Q: What does r2SCAN give for orthorhombic SmNiH3 in Cmcm (remark: 4f moments left out)?
A: The maximum local moment m_max is 0.68 μ_B, the μ0M is 0.20 T, the abs(P(EF)) is 21 % and the min(E_non-FM) − EFM is 12 meV per magnetic atom.

Q: What does r2SCAN+U give for triclinic Mn2CrTi2O8 in P1 (remark: the magnetic order is undecided)?
A: The maximum local moment m_max is 4.02 μ_B, the μ0M is 0.26 T and the min(E_non-FM) − EFM is -38 meV per magnetic atom.

Q: What does r2SCAN+U give for Sr2Cu(PO4)2 in C2/m?
A: The maximum local moment m_max is 0.72 μ_B, the μ0M is 0.00 T and the min(E_non-FM) − EFM is -11 meV per magnetic atom.

Task: estimate the r2SCAN+U result for monoclinic Mn2FeO3 in P2.
Answer: maximum local moment m_max 4.24 μ_B, μ0M 0.00 T and min(E_non-FM) − EFM -56 meV per magnetic atom